Q: What does r2SCAN ΔSCF on r2SCAN+rVV10 geometries give for an S atom (in OS; bonded to O, and to Ta of the surface) of reacted SOCl2 (split into OS (on Ta) and 2 × Cl (on Ta)) on clean (100) facet of the cubic polymorph of TaN (distorted structure) (adsorption density 0.65 nm⁻²) (remark: its lab check passed, but had no case like this; the thin slab distorts; the surface is metastable, as it has a lower form; the slab is probably too thin, so it may be 0.4 eV off; other products may be lower)?
A: The S 2p3/2 BE (vs. EF, one-point calibration to experiment) is 162.13 eV.